Computed values

Q: What does r²SCAN with HSE06 band edges give for Al on Ti's site in TiAs2O7 (C2/c) (remark: further charges may be stable)?
A: The 300 K emission peak width (FWHM) for capture of a CBM electron by the 0 charge state is 0.74 eV.